Relaxed structures from a DFT study of Si on C's site at the C core of the basal 90° Shockley partial in SiC (P63mc)

They can include metastable forms and reference structures, such as a clean host or a free molecule. Learned potentials proposed many of the starting structures, and made any amorphous part.

The defect in the dipole's cell (C447Si449, charge +1, net moment 1 μB), relaxed in r2SCAN:
896
Lattice="19.5304 -20.1947 -1.4829 17.7455 20.1947 1.5496 0 0 12.3107" pbc="T T T"
C 6.988 -2.995 -0.061
Si 5.309 -2.261 -0.081
C 19.1 -17.971 -0.031
Si 20.896 -17.345 -0.027
C 20.982 -15.451 -0.006
C 15.688 -15.427 -0.014
Si 17.461 -14.803 -0.007
Si 22.772 -14.824 0.002
C 17.499 -12.91 0.014
C 22.813 -12.92 0.026
Si 15.736 -12.28 0.014
Si 21.039 -12.286 0.023
Si 26.386 -12.307 0.049
C 10.427 -10.422 0.022
C 15.736 -10.4 0.031
C 21.051 -10.391 0.04
Si 13.963 -9.786 0.031
Si 19.271 -9.761 0.04
C 8.646 -7.958 0.005
C 13.942 -7.907 0.049
Si 10.42 -7.371 0.036
C 31.81 -5.315 0.028
Si 6.923 -4.868 -0.024
Si 28.177 -4.574 0.036
C 33.733 -2.811 -0.006
C 28.167 -2.602 0.001
Si 31.964 -2.15 -0.022
C 26.397 -10.393 0.053
Si 24.617 -9.745 0.05
C 19.249 -7.864 0.058
C 24.614 -7.829 0.064
C 29.971 -7.822 0.052
Si 15.697 -7.263 0.056
Si 21.021 -7.231 0.064
Si 26.397 -7.175 0.066
C 10.412 -5.52 0.06
C 15.644 -5.377 0.079
C 20.967 -5.339 0.085
C 26.382 -5.255 0.08
Si 12.137 -4.829 0.077
Si 17.393 -4.73 0.086
Si 22.737 -4.693 0.093
C 12.075 -2.936 0.12
C 17.276 -2.836 0.109
C 22.62 -2.8 0.123
Si 10.312 -2.414 0.147
Si 15.483 -2.223 0.116
Si 20.794 -2.188 0.116
Si 26.224 -2.076 0.131
C 15.26 -0.335 0.144
C 20.577 -0.304 0.135
Si 18.774 0.323 0.123
Si 13.446 0.284 0.2
Si 24.048 0.368 0.193
C 25.841 -0.222 0.299
C 9.872 -0.576 0.501
C 8.306 -0.557 1.113
C 29.619 -0.196 1.303
C 2.906 -0.319 1.431
Si 4.717 0.296 1.4
Si 31.408 0.385 1.425
C 4.926 2.187 1.446
Si 18.241 -17.333 1.51
C 23.653 -15.468 1.539
C 18.327 -15.442 1.529
Si 14.832 -14.78 1.528
Si 20.107 -14.811 1.536
C 14.857 -12.897 1.549
Si 13.091 -12.278 1.55
Si 7.764 -7.36 1.539
C 7.777 -5.502 1.523
C 4.423 -2.881 1.463
C 30.996 -2.759 1.53
Si 7.881 -2.401 1.453
Si 2.699 -2.216 1.463
Si 34.664 -2.185 1.527
Si 29.206 -2.051 1.5
C 34.875 -0.292 1.491
Si 36.676 0.333 1.506
C 31.585 2.273 1.498
Si 6.762 2.781 1.458
Si 33.358 2.88 1.513
Si 28.166 3.017 1.524
C 6.815 4.684 1.503
C 28.178 4.865 1.54
Si 29.948 5.447 1.538
Si 10.429 10.444 1.544
C 15.798 12.311 1.531
C 21.095 12.28 1.536
Si 17.581 12.932 1.529
Si 22.866 12.879 1.537
Si 12.24 12.978 1.529
C 17.64 14.824 1.508
C 22.899 14.756 1.516
Si 19.429 15.449 1.505
Si 14.096 15.486 1.504
C 19.548 17.348 1.476
Si 17.803 17.994 1.475
C 20.15 -12.913 1.557
C 25.486 -12.941 1.581
Si 18.382 -12.284 1.556
Si 23.709 -12.291 1.57
C 13.088 -10.411 1.565
C 18.388 -10.395 1.574
C 23.724 -10.388 1.585
Si 11.313 -9.816 1.563
Si 16.613 -9.768 1.574
Si 21.94 -9.754 1.583
Si 27.289 -9.742 1.595
C 11.303 -7.953 1.573
C 16.588 -7.877 1.592
C 21.927 -7.851 1.6
C 27.294 -7.816 1.602
Si 13.054 -7.305 1.588
Si 18.352 -7.245 1.599
Si 23.705 -7.208 1.606
Si 29.078 -7.167 1.59
C 13.018 -5.428 1.612
C 18.294 -5.356 1.62
C 23.664 -5.31 1.626
C 29.09 -5.234 1.577
Si 9.539 -4.928 1.597
Si 14.753 -4.756 1.622
Si 20.054 -4.715 1.628
Si 30.922 -4.658 1.564
Si 25.444 -4.645 1.63
Si 18.128 -2.203 1.649
C 15.942 2.203 1.643
C 21.25 2.228 1.642
C 26.43 2.387 1.637
Si 12.307 2.779 1.644
Si 17.707 2.839 1.635
Si 22.989 2.875 1.643
C 12.237 4.678 1.6
C 17.617 4.727 1.608
C 22.922 4.758 1.609
Si 8.62 5.302 1.566
Si 14.024 5.338 1.6
Si 19.382 5.365 1.605
Si 24.664 5.427 1.595
C 8.634 7.228 1.556
C 13.992 7.244 1.577
C 19.34 7.258 1.582
C 24.642 7.297 1.576
C 29.954 7.316 1.558
Si 12.205 7.872 1.569
Si 17.56 7.882 1.577
Si 22.869 7.89 1.578
Si 28.179 7.914 1.561
C 12.206 9.782 1.55
C 17.55 9.772 1.557
C 22.854 9.763 1.563
Si 15.776 10.411 1.551
Si 21.087 10.393 1.556
Si 26.396 10.372 1.565
C 9.552 -3.093 1.658
C 14.649 -2.86 1.652
C 19.934 -2.822 1.651
C 25.35 -2.746 1.667
Si 12.867 -2.265 1.671
Si 23.487 -2.158 1.666
C 17.923 -0.316 1.663
C 23.22 -0.28 1.718
Si 16.115 0.311 1.675
Si 21.422 0.337 1.677
C 10.508 2.09 1.653
C 12.575 -0.376 1.755
Si 10.705 0.194 1.927
Si 26.623 0.542 1.881
Si 7.476 0.212 2.774
Si 28.831 0.546 2.806
C 5.611 -0.361 2.894
C 19.099 -17.97 3.047
Si 20.894 -17.343 3.05
Si 6.93 -4.861 3.047
C 7.005 -2.982 3.002
Si 5.324 -2.258 2.986
C 32.234 -0.264 2.978
Si 2.057 0.322 2.975
Si 34.03 0.348 3.024
C 7.681 2.108 2.98
C 2.235 2.213 2.992
C 34.203 2.238 3.05
C 29.008 2.392 3.042
Si 4.046 2.831 2.991
Si 30.766 2.941 3.044
Si 5.924 5.339 3.042
C 14.973 14.842 3.047
C 20.283 14.805 3.049
Si 22.061 15.415 3.048
Si 16.774 15.465 3.043
C 16.891 17.363 3.019
C 15.688 -15.427 3.064
C 20.981 -15.45 3.072
Si 17.461 -14.803 3.071
Si 22.771 -14.823 3.08
C 17.499 -12.909 3.091
C 22.813 -12.919 3.104
Si 15.736 -12.28 3.091
Si 21.039 -12.285 3.1
Si 26.386 -12.306 3.125
C 10.427 -10.424 3.098
C 15.736 -10.399 3.108
C 21.051 -10.391 3.118
C 26.397 -10.392 3.131
Si 13.964 -9.785 3.107
Si 19.271 -9.761 3.117
Si 24.617 -9.744 3.128
C 8.647 -7.959 3.082
C 13.942 -7.905 3.123
C 19.25 -7.864 3.135
C 24.614 -7.829 3.142
C 29.971 -7.821 3.13
Si 10.42 -7.368 3.11
Si 15.697 -7.263 3.133
Si 21.022 -7.231 3.142
Si 26.397 -7.175 3.144
C 10.412 -5.515 3.131
C 31.81 -5.315 3.105
Si 28.177 -4.574 3.114
C 33.732 -2.811 3.072
C 28.167 -2.602 3.079
Si 31.964 -2.15 3.056
Si 9.54 2.704 3.14
C 9.526 4.634 3.118
C 14.938 4.713 3.144
C 20.277 4.737 3.148
C 25.545 4.828 3.134
C 30.812 4.814 3.072
Si 11.321 5.306 3.13
Si 16.714 5.357 3.142
Si 22.032 5.38 3.143
Si 27.3 5.461 3.089
C 11.31 7.226 3.109
C 16.672 7.254 3.119
C 21.996 7.265 3.121
C 27.294 7.321 3.098
Si 9.53 7.876 3.094
Si 14.887 7.878 3.113
Si 20.22 7.882 3.118
Si 25.519 7.907 3.111
C 9.536 9.794 3.083
C 14.882 9.775 3.092
C 20.206 9.766 3.098
C 25.509 9.768 3.105
Si 13.105 10.422 3.086
Si 18.437 10.404 3.092
Si 23.736 10.38 3.099
C 13.125 12.332 3.07
C 18.454 12.299 3.071
C 23.737 12.254 3.08
Si 14.918 12.947 3.066
Si 20.23 12.915 3.07
C 15.645 -5.377 3.156
C 20.967 -5.34 3.162
C 26.382 -5.255 3.158
Si 12.139 -4.827 3.154
Si 17.394 -4.73 3.163
Si 22.737 -4.693 3.171
C 12.083 -2.936 3.2
C 17.278 -2.836 3.186
C 22.62 -2.8 3.2
Si 10.319 -2.418 3.225
Si 15.486 -2.221 3.192
Si 20.795 -2.188 3.193
Si 26.224 -2.076 3.209
C 15.26 -0.333 3.22
C 20.58 -0.305 3.211
Si 18.778 0.323 3.199
C 13.25 2.174 3.19
C 18.609 2.215 3.177
C 23.867 2.258 3.188
Si 15.027 2.824 3.176
Si 20.361 2.851 3.176
Si 25.57 2.967 3.174
Si 13.438 0.282 3.264
Si 24.048 0.368 3.271
C 25.841 -0.222 3.377
C 9.889 -0.584 3.538
C 8.311 -0.564 4.195
C 29.619 -0.196 4.38
C 4.431 -2.877 4.535
Si 7.887 -2.402 4.525
Si 2.706 -2.216 4.536
C 2.929 -0.319 4.501
Si 4.757 0.293 4.461
Si 31.408 0.385 4.503
C 4.937 2.184 4.52
Si 6.774 2.771 4.528
C 17.997 19.891 4.53
Si 18.24 -17.333 4.588
C 23.655 -15.469 4.614
C 18.327 -15.442 4.607
Si 14.832 -14.78 4.606
Si 20.107 -14.811 4.613
C 14.857 -12.898 4.626
C 20.15 -12.913 4.635
Si 13.092 -12.279 4.627
Si 18.382 -12.284 4.634
Si 23.71 -12.292 4.648
C 13.089 -10.413 4.642
Si 11.315 -9.82 4.638
C 11.305 -7.959 4.644
Si 7.765 -7.361 4.615
C 7.777 -5.502 4.598
Si 30.921 -4.658 4.641
C 30.996 -2.759 4.608
Si 34.663 -2.185 4.605
Si 29.206 -2.051 4.578
C 34.873 -0.292 4.569
Si 36.673 0.334 4.583
C 31.585 2.273 4.576
Si 33.358 2.88 4.59
Si 28.166 3.017 4.602
C 6.82 4.679 4.578
C 28.178 4.865 4.617
Si 8.623 5.304 4.635
Si 29.948 5.446 4.616
C 8.634 7.229 4.631
C 29.954 7.315 4.635
Si 12.206 7.874 4.645
Si 28.179 7.913 4.638
C 12.206 9.784 4.627
C 17.55 9.772 4.634
C 22.855 9.763 4.64
Si 10.429 10.445 4.621
Si 15.776 10.411 4.628
Si 21.087 10.394 4.634
Si 26.397 10.372 4.642
C 15.798 12.312 4.608
C 21.097 12.281 4.613
Si 17.581 12.932 4.606
Si 22.868 12.881 4.614
Si 12.24 12.978 4.606
C 17.64 14.824 4.586
C 22.904 14.76 4.593
Si 19.428 15.45 4.583
Si 14.095 15.486 4.582
C 19.546 17.347 4.556
Si 17.802 17.995 4.554
C 25.487 -12.942 4.657
C 18.388 -10.395 4.652
C 23.724 -10.388 4.662
Si 16.613 -9.768 4.651
Si 21.94 -9.754 4.661
Si 27.289 -9.742 4.673
C 16.588 -7.877 4.669
C 21.927 -7.851 4.678
C 27.294 -7.816 4.679
Si 13.056 -7.308 4.663
Si 18.352 -7.245 4.677
Si 23.705 -7.209 4.684
Si 29.078 -7.167 4.667
C 13.021 -5.431 4.687
C 18.295 -5.356 4.697
C 23.664 -5.31 4.704
C 29.09 -5.234 4.655
Si 9.541 -4.933 4.671
Si 14.755 -4.757 4.698
Si 20.055 -4.715 4.705
Si 25.444 -4.645 4.708
C 9.556 -3.098 4.731
C 14.655 -2.861 4.729
C 19.936 -2.822 4.728
C 25.35 -2.746 4.745
Si 12.875 -2.265 4.745
Si 18.131 -2.203 4.725
Si 23.487 -2.158 4.744
C 17.93 -0.317 4.737
Si 16.127 0.312 4.744
C 10.515 2.089 4.717
C 15.947 2.205 4.717
C 21.25 2.228 4.72
C 26.43 2.387 4.715
Si 12.313 2.78 4.715
Si 17.71 2.841 4.711
Si 22.989 2.874 4.721
C 12.24 4.68 4.677
C 17.618 4.728 4.685
C 22.921 4.758 4.686
Si 14.026 5.34 4.677
Si 19.383 5.366 4.682
Si 24.664 5.427 4.672
C 13.993 7.245 4.655
C 19.34 7.258 4.659
C 24.642 7.297 4.654
Si 17.561 7.882 4.654
Si 22.869 7.89 4.656
C 12.589 -0.375 4.83
C 23.219 -0.28 4.796
Si 21.421 0.337 4.756
Si 10.718 0.189 4.947
Si 26.623 0.542 4.959
Si 7.503 0.208 5.864
Si 28.831 0.546 5.884
C 5.628 -0.361 5.973
Si 2.059 0.322 6.041
C 19.1 -17.971 6.124
Si 20.896 -17.344 6.126
C 20.982 -15.451 6.149
C 15.688 -15.427 6.142
Si 17.461 -14.803 6.149
Si 6.928 -4.866 6.122
C 7.006 -2.986 6.074
C 33.732 -2.811 6.15
Si 5.328 -2.259 6.06
Si 31.963 -2.15 6.134
C 32.233 -0.264 6.056
Si 34.03 0.349 6.102
C 7.696 2.107 6.061
C 2.237 2.214 6.066
C 34.203 2.238 6.128
C 29.007 2.392 6.119
Si 4.049 2.831 6.061
Si 30.766 2.941 6.122
C 30.812 4.813 6.149
Si 5.927 5.339 6.116
C 13.125 12.332 6.148
C 18.455 12.299 6.148
Si 14.918 12.947 6.144
Si 20.231 12.916 6.147
C 14.972 14.842 6.124
C 20.285 14.806 6.125
Si 22.064 15.417 6.122
Si 16.773 15.465 6.121
C 16.889 17.362 6.097
Si 22.773 -14.825 6.157
C 17.499 -12.91 6.169
C 22.814 -12.921 6.181
Si 15.736 -12.28 6.169
Si 21.039 -12.286 6.178
Si 26.387 -12.308 6.203
C 10.428 -10.423 6.176
C 15.737 -10.4 6.186
C 21.051 -10.391 6.196
C 26.398 -10.393 6.208
Si 13.964 -9.787 6.184
Si 19.271 -9.761 6.195
Si 24.617 -9.745 6.205
C 8.646 -7.963 6.158
C 13.943 -7.909 6.199
C 19.249 -7.864 6.213
C 24.614 -7.83 6.22
C 29.971 -7.822 6.207
Si 10.424 -7.384 6.181
Si 15.698 -7.264 6.21
Si 21.021 -7.231 6.22
Si 26.397 -7.175 6.222
C 10.42 -5.54 6.195
C 15.646 -5.378 6.233
C 20.967 -5.34 6.24
C 26.382 -5.255 6.236
C 31.81 -5.315 6.183
Si 12.142 -4.837 6.229
Si 17.395 -4.73 6.24
Si 22.737 -4.693 6.249
Si 28.177 -4.574 6.192
C 28.167 -2.602 6.156
Si 9.553 2.732 6.194
C 9.529 4.649 6.187
C 14.943 4.719 6.222
C 20.277 4.737 6.226
C 25.545 4.828 6.212
Si 11.326 5.316 6.204
Si 16.717 5.36 6.218
Si 22.032 5.379 6.221
Si 27.3 5.461 6.167
C 11.312 7.232 6.185
C 16.674 7.256 6.196
C 21.995 7.265 6.198
C 27.294 7.321 6.176
Si 9.53 7.875 6.171
Si 14.889 7.882 6.189
Si 20.221 7.882 6.195
Si 25.519 7.906 6.188
C 9.536 9.794 6.161
C 14.882 9.778 6.169
C 20.206 9.766 6.175
C 25.509 9.766 6.181
Si 13.105 10.422 6.164
Si 18.437 10.404 6.169
Si 23.736 10.379 6.176
C 23.737 12.254 6.158
C 12.089 -2.944 6.273
C 17.283 -2.837 6.263
C 22.62 -2.8 6.278
Si 10.328 -2.43 6.291
Si 15.494 -2.221 6.267
Si 20.794 -2.188 6.271
Si 26.224 -2.076 6.287
C 15.284 -0.332 6.288
C 20.578 -0.305 6.29
Si 13.483 0.291 6.316
Si 18.776 0.323 6.278
Si 24.047 0.368 6.349
C 13.264 2.183 6.261
C 18.607 2.215 6.256
C 23.867 2.258 6.266
Si 15.037 2.83 6.25
Si 20.36 2.851 6.254
Si 25.57 2.967 6.251
C 25.84 -0.222 6.455
C 9.916 -0.586 6.6
C 8.346 -0.586 7.305
C 29.619 -0.196 7.458
Si 4.729 0.297 7.518
C 4.43 -2.88 7.607
Si 7.895 -2.427 7.597
Si 2.703 -2.217 7.61
C 2.915 -0.319 7.569
C 34.875 -0.292 7.646
Si 31.408 0.385 7.581
C 4.935 2.185 7.592
Si 6.773 2.779 7.597
C 19.548 17.347 7.63
Si 17.803 17.995 7.629
C 17.999 19.891 7.602
Si 18.241 -17.333 7.665
C 23.656 -15.471 7.692
C 18.327 -15.442 7.685
Si 14.832 -14.78 7.684
Si 20.108 -14.812 7.691
C 14.857 -12.897 7.704
C 20.15 -12.914 7.712
C 25.487 -12.943 7.734
Si 13.092 -12.278 7.705
Si 18.382 -12.284 7.712
Si 23.71 -12.292 7.725
C 13.088 -10.412 7.72
C 18.388 -10.395 7.73
C 23.724 -10.388 7.74
Si 11.313 -9.818 7.719
Si 16.613 -9.768 7.729
Si 21.941 -9.754 7.739
C 11.302 -7.956 7.728
C 16.587 -7.877 7.748
Si 7.758 -7.374 7.691
Si 13.057 -7.315 7.739
Si 29.077 -7.167 7.745
C 7.766 -5.522 7.673
C 29.09 -5.234 7.732
Si 9.534 -4.988 7.724
Si 30.921 -4.658 7.719
C 30.996 -2.759 7.686
Si 34.664 -2.185 7.682
Si 29.206 -2.051 7.656
Si 36.676 0.333 7.659
C 10.553 2.168 7.75
C 31.585 2.273 7.654
Si 33.358 2.88 7.668
Si 28.166 3.017 7.68
C 6.821 4.681 7.653
C 28.178 4.865 7.695
Si 8.627 5.299 7.713
Si 24.664 5.427 7.75
Si 29.948 5.446 7.693
C 8.636 7.226 7.71
C 13.998 7.254 7.732
C 19.34 7.258 7.737
C 24.642 7.297 7.731
C 29.954 7.315 7.713
Si 12.207 7.875 7.723
Si 17.561 7.883 7.732
Si 22.868 7.889 7.733
Si 28.18 7.914 7.716
C 12.206 9.784 7.706
C 17.55 9.773 7.712
C 22.854 9.761 7.716
Si 10.429 10.445 7.699
Si 15.776 10.412 7.706
Si 21.087 10.393 7.711
Si 26.396 10.368 7.718
C 15.798 12.312 7.686
C 21.096 12.28 7.69
Si 17.582 12.932 7.684
Si 22.867 12.879 7.691
Si 12.24 12.978 7.684
C 17.64 14.824 7.663
C 22.903 14.758 7.668
Si 19.429 15.449 7.659
Si 14.095 15.486 7.66
Si 27.289 -9.742 7.75
C 21.927 -7.851 7.756
C 27.294 -7.816 7.757
Si 18.352 -7.245 7.755
Si 23.705 -7.209 7.762
C 13.025 -5.441 7.76
C 18.294 -5.356 7.776
C 23.664 -5.31 7.781
Si 14.757 -4.759 7.775
Si 20.054 -4.715 7.784
Si 25.444 -4.645 7.785
C 9.542 -3.179 7.75
C 14.659 -2.861 7.803
C 19.934 -2.822 7.807
C 25.35 -2.746 7.823
Si 12.882 -2.269 7.813
Si 18.129 -2.203 7.805
Si 23.487 -2.158 7.822
C 17.924 -0.316 7.82
Si 16.118 0.312 7.828
Si 21.42 0.337 7.834
C 15.942 2.205 7.798
C 21.25 2.228 7.798
C 26.43 2.387 7.792
Si 12.341 2.824 7.781
Si 17.708 2.84 7.791
Si 22.988 2.874 7.799
C 12.254 4.706 7.753
C 17.618 4.728 7.763
C 22.921 4.758 7.764
Si 14.036 5.354 7.754
Si 19.383 5.366 7.76
C 12.65 -0.364 7.873
C 23.219 -0.28 7.874
Si 10.878 0.313 7.859
Si 26.623 0.542 8.037
C 5.559 -0.365 9.036
Si 7.371 0.244 8.96
Si 28.831 0.546 8.962
C 7.008 -2.985 9.15
Si 5.318 -2.267 9.134
C 32.234 -0.264 9.133
Si 2.06 0.321 9.12
C 7.679 2.114 9.137
C 2.238 2.212 9.143
Si 4.049 2.828 9.14
C 19.101 -17.971 9.202
Si 20.896 -17.345 9.204
C 20.983 -15.452 9.226
C 15.688 -15.427 9.219
Si 17.461 -14.803 9.226
Si 22.773 -14.825 9.234
C 17.499 -12.91 9.247
Si 15.736 -12.28 9.247
C 8.645 -7.961 9.238
Si 6.931 -4.868 9.199
C 33.733 -2.811 9.227
C 28.167 -2.602 9.234
Si 31.964 -2.15 9.211
Si 34.031 0.348 9.179
C 34.204 2.238 9.205
C 29.008 2.392 9.197
Si 30.766 2.941 9.2
C 30.812 4.814 9.227
Si 5.926 5.339 9.194
Si 27.3 5.461 9.245
Si 9.53 7.875 9.249
C 9.536 9.794 9.239
C 14.883 9.779 9.249
Si 13.105 10.423 9.242
Si 18.437 10.404 9.248
C 23.731 12.248 9.235
C 13.125 12.332 9.225
C 18.455 12.299 9.226
Si 14.918 12.947 9.222
Si 20.23 12.915 9.225
C 14.973 14.842 9.202
C 20.285 14.805 9.203
Si 22.063 15.415 9.198
Si 16.774 15.465 9.198
C 16.891 17.363 9.173
C 22.814 -12.921 9.258
Si 21.04 -12.286 9.255
Si 26.387 -12.309 9.28
C 10.428 -10.423 9.255
C 15.736 -10.4 9.264
C 21.051 -10.391 9.273
C 26.398 -10.394 9.286
Si 13.963 -9.787 9.264
Si 19.271 -9.761 9.273
Si 24.617 -9.745 9.283
C 13.941 -7.907 9.28
C 19.249 -7.864 9.291
C 24.614 -7.83 9.298
C 29.971 -7.822 9.285
Si 10.42 -7.375 9.269
Si 15.696 -7.264 9.289
Si 21.021 -7.231 9.298
Si 26.397 -7.175 9.299
C 10.411 -5.52 9.289
C 15.644 -5.377 9.312
C 20.967 -5.34 9.318
C 26.382 -5.255 9.313
C 31.81 -5.315 9.261
Si 12.157 -4.858 9.305
Si 17.393 -4.73 9.319
Si 22.737 -4.693 9.326
Si 28.177 -4.574 9.269
C 12.11 -2.973 9.341
C 17.276 -2.835 9.342
Si 10.326 -2.618 9.309
Si 15.484 -2.22 9.349
Si 20.794 -2.188 9.349
C 13.247 2.188 9.345
C 18.607 2.215 9.334
C 23.867 2.258 9.344
Si 9.562 2.705 9.279
Si 15.031 2.829 9.332
Si 20.36 2.851 9.332
Si 25.57 2.967 9.329
C 9.532 4.632 9.27
C 14.941 4.719 9.3
C 20.277 4.737 9.304
C 25.545 4.828 9.29
Si 11.327 5.315 9.284
Si 16.717 5.359 9.297
Si 22.032 5.379 9.299
C 11.311 7.23 9.264
C 16.674 7.256 9.274
C 21.995 7.265 9.276
C 27.294 7.322 9.253
Si 14.89 7.883 9.269
Si 20.221 7.882 9.273
Si 25.519 7.906 9.266
C 20.206 9.766 9.254
C 25.509 9.767 9.26
Si 23.733 10.376 9.254
C 22.62 -2.8 9.356
Si 26.224 -2.076 9.364
C 15.259 -0.331 9.379
C 20.577 -0.304 9.369
Si 13.445 0.299 9.414
Si 18.775 0.323 9.357
Si 24.047 0.368 9.426
C 25.84 -0.222 9.533
Si 9.669 -0.524 9.593
C 8.035 -0.549 10.483
C 29.619 -0.196 10.536
Si 4.724 0.293 10.626
Si 18.242 -17.334 10.743
C 4.431 -2.878 10.69
Si 7.843 -2.415 10.704
Si 2.702 -2.218 10.691
Si 29.206 -2.051 10.733
C 2.912 -0.321 10.655
C 34.876 -0.292 10.724
Si 36.676 0.333 10.737
Si 31.409 0.385 10.658
C 4.933 2.182 10.674
C 31.585 2.273 10.731
Si 6.767 2.783 10.689
Si 33.358 2.88 10.746
C 6.818 4.683 10.732
C 17.641 14.824 10.741
C 22.904 14.76 10.746
Si 19.429 15.449 10.736
Si 14.096 15.486 10.737
C 19.549 17.348 10.707
Si 17.804 17.994 10.707
C 18 19.891 10.68
C 23.655 -15.47 10.77
C 18.327 -15.443 10.762
Si 14.832 -14.78 10.761
Si 20.108 -14.812 10.768
C 14.857 -12.897 10.782
C 20.151 -12.914 10.79
C 25.487 -12.941 10.813
Si 13.091 -12.278 10.783
Si 18.382 -12.284 10.789
Si 23.71 -12.292 10.803
C 13.088 -10.411 10.799
C 18.388 -10.395 10.807
C 23.724 -10.388 10.818
Si 11.313 -9.817 10.797
Si 16.613 -9.768 10.807
Si 21.94 -9.754 10.816
Si 27.289 -9.743 10.828
C 11.302 -7.955 10.808
C 16.588 -7.877 10.825
C 21.927 -7.851 10.834
C 27.294 -7.817 10.835
Si 7.761 -7.364 10.771
Si 13.056 -7.312 10.824
Si 18.352 -7.245 10.832
Si 23.705 -7.209 10.839
Si 29.078 -7.167 10.823
C 7.769 -5.506 10.757
C 13.021 -5.437 10.85
C 29.09 -5.234 10.81
Si 9.531 -4.946 10.841
Si 30.922 -4.658 10.797
C 30.996 -2.759 10.763
Si 34.665 -2.185 10.76
Si 28.166 3.017 10.757
C 12.244 4.693 10.834
C 17.617 4.728 10.842
C 22.921 4.758 10.842
C 28.178 4.865 10.773
Si 8.624 5.297 10.793
Si 14.03 5.347 10.833
Si 19.383 5.366 10.838
Si 24.664 5.427 10.828
Si 29.948 5.446 10.771
C 8.636 7.224 10.787
C 13.995 7.249 10.81
C 19.34 7.258 10.815
C 24.642 7.297 10.81
C 29.954 7.316 10.791
Si 12.206 7.874 10.802
Si 17.561 7.882 10.811
Si 22.868 7.889 10.812
Si 28.179 7.914 10.794
C 12.206 9.783 10.783
C 17.55 9.773 10.79
C 22.854 9.761 10.796
Si 10.429 10.444 10.777
Si 15.776 10.412 10.784
Si 21.087 10.393 10.789
Si 26.396 10.369 10.798
C 15.798 12.312 10.764
C 21.096 12.281 10.769
Si 17.582 12.932 10.762
Si 22.867 12.879 10.769
Si 12.24 12.978 10.762
C 18.294 -5.356 10.854
C 23.664 -5.31 10.859
Si 14.753 -4.758 10.856
Si 20.054 -4.715 10.861
Si 25.444 -4.645 10.863
C 9.532 -3.106 10.9
C 14.646 -2.859 10.885
C 19.933 -2.821 10.885
C 25.35 -2.746 10.9
Si 12.86 -2.274 10.9
Si 18.127 -2.202 10.883
Si 23.487 -2.158 10.9
C 17.922 -0.316 10.897
Si 16.115 0.312 10.907
Si 21.421 0.337 10.912
C 10.526 2.142 10.907
C 15.941 2.205 10.877
C 21.25 2.228 10.876
C 26.43 2.387 10.87
Si 12.326 2.805 10.878
Si 17.707 2.84 10.869
Si 22.988 2.875 10.876
C 12.582 -0.375 10.984
C 23.219 -0.28 10.951
Si 26.623 0.542 11.114
Si 10.787 0.303 11.313
Si 28.831 0.546 12.039
Si 7.378 0.227 12.057
C 5.556 -0.359 12.161
C 32.235 -0.264 12.211
Si 2.057 0.321 12.205
C 7.665 2.115 12.221
C 2.236 2.212 12.222
Si 4.047 2.83 12.222
Si 34.032 0.348 12.257
C 34.204 2.238 12.283
C 29.008 2.392 12.275
Si 30.766 2.941 12.278
C 30.812 4.814 12.305
Si 5.925 5.34 12.274
Si 27.3 5.462 12.323
C 11.31 7.227 12.343
C 27.294 7.322 12.331
Si 9.529 7.873 12.328
Si 14.887 7.879 12.347
Si 25.519 7.906 12.344
C 9.536 9.793 12.316
C 14.882 9.776 12.326
C 20.206 9.766 12.331
C 25.509 9.767 12.338
Si 13.105 10.422 12.32
Si 18.437 10.404 12.325
Si 23.735 10.378 12.331
C 13.125 12.332 12.303
C 18.455 12.299 12.304
C 23.734 12.252 12.313
Si 14.918 12.947 12.3
Si 20.23 12.915 12.303
C 14.973 14.842 12.28
C 20.284 14.806 12.281
Si 22.064 15.416 12.279
Si 16.774 15.465 12.276
C 16.891 17.363 12.251
C 13.25 2.175 12.427
C 18.607 2.215 12.411
C 23.867 2.258 12.421
Si 9.528 2.722 12.391
Si 15.029 2.825 12.412
Si 20.36 2.851 12.409
Si 25.57 2.967 12.407
C 9.521 4.642 12.356
C 14.938 4.715 12.378
C 20.277 4.737 12.382
C 25.545 4.829 12.368
Si 11.321 5.309 12.366
Si 16.714 5.357 12.375
Si 22.032 5.379 12.377
C 16.672 7.254 12.352
C 21.995 7.265 12.354
Si 20.22 7.882 12.351
C 17.998 19.89 13.76
